Calculated properties

DFT-r2SCAN run on Sr3PtAu3 [C2/m] finished: nearest-neighbour Pt–Au distance = 2.70 angstrom, first-neighbor distance r(Au–Au) = 2.71 angstrom, nearest-neighbour Sr–Pt distance = 3.10 angstrom, nearest-neighbour Sr–Au distance = 3.21 angstrom
r2SCAN+U run on Ra2BiFeO6 [Fm-3m] finished: nearest-neighbour Fe–O distance = 2.05 angstrom, nearest-neighbour Bi–O distance = 2.14 angstrom, nearest-neighbour Ra–O distance = 2.96 angstrom
DFT-r2SCAN run on SrCaCu(PO4)2 [P-1] finished: nearest-neighbour P–O distance = 1.51 angstrom, nearest-neighbour Cu–O distance = 1.92 angstrom, nearest-neighbour Ca–O distance = 2.27 angstrom, nearest-neighbour Sr–O distance = 2.50 angstrom
DFT-r2SCAN run on DyCo2In [Pmma] finished: first-neighbor distance r(Co–Co) = 2.43 angstrom, nearest-neighbour Dy–Co distance = 2.70 angstrom, nearest-neighbour Co–In distance = 2.79 angstrom
DFT-r2SCAN run on La5Ir19P12 [P-62m] finished: nearest-neighbour Ir–P distance = 2.24 angstrom, nearest-neighbour La–P distance = 3.02 angstrom
DFT-r2SCAN run on NbWB [Cmcm] finished: first-neighbor distance r(B–B) = 1.89 angstrom, nearest-neighbour Nb–B distance = 2.40 angstrom, nearest-neighbour W–B distance = 2.48 angstrom
DFT-r2SCAN run on MgFe4Al8 [I4/mmm] finished: nearest-neighbour Fe–Al distance = 2.50 angstrom, nearest-neighbour Mg–Al distance = 2.87 angstrom
r2SCAN+rVV10 run on ScTi2Te4 [C2/m] finished: nearest-neighbour Ti–Te distance = 2.76 angstrom, nearest-neighbour Sc–Te distance = 2.88 angstrom